Simulation summary

sX-LDA predicts that I1 P1 Sr1 Zr1 (R3m) has an average v$_F$ of 1.693 10⁵ m/s.